DFT results

We ran r2SCAN on a (010)-oriented Hg2ZnTe3 surface in Imm2 (13.8 Å thick layer) and found that its electron affinity is 4.3 eV.